formula; system; theory; remark; result
reaction Pt(CH3)2(cod)* → Pt(cyclo[CH2CH2CHCHCH2CHCHCH])(CH3)2* + H* on Pt(111); cod: 1,5-cyclooctadiene; harmonic transition-state theory on optB88-vdW//rev-vdW-DF2; "the same calculation in rev-vdW-DF2 missed its lab check on barriers; it probably has a faster way to split"; "log10(kf/s⁻¹) at 200 °C 9.8; log10(kf/s⁻¹) at 300 °C 10.6; log10(kf/s⁻¹) at 400 °C 11.1; log10 of the probability of reaction per surface impingement from the gas at 300 °C 0.0"
individual Ta atom on the (0001) surface of Zr; -; r2SCAN+rVV10; "this method missed its lab check on metal adatoms; the slab's magnetism may be an artefact"; Ead, free-atom reference (negative for exothermic adsorption) -5.740 eV